At the r2SCAN+rVV10 level, MoWOsTe4 (P-1) (remark: doubtful: it includes the strain energy of another functional's geometry) shows an E_mix (ref. Mo2OsTe4 and W2OsTe4, both P-1) of -2.559 meV/atom.